Simulation summary

- amorphous InGaZnO4 (cooled at 3 K/ps), Ga atom (bonded to 4 O; 1.95 Å from the defect) at an O vacancy holding one H (charge +1; as H on metal; the missing O was bonded to 2 Ga and 1 Zn; nearest metals Ga at 1.8 Å, Ga at 2.0 Å, Zn at 2.7 Å, Zn at 2.9 Å and Zn at 3.2 Å): r²SCAN (remark: not checked against measurements; a learned potential made the glass; without the cell's charged background, about 0.2 eV higher per unit of positive charge; with the core hole its sign may differ) Ga 1s XPS binding energy shift (initial-state approximation) referenced to the mean of all Ga sites in the defect-free film 0.28 eV, initial-state gallium 1s core-electron binding energy minus that of the same atom without the defect 0.11 eV